| crystal | case | theory | mean energy to give off all its Si as a solid by the RPA [eV per Si atom] |
|---|---|---|---|
| tetragonal diplatinum silicide | reaction: emptying_Si | the RPA on a reaction (on r²SCAN's orbitals) | 1.99 |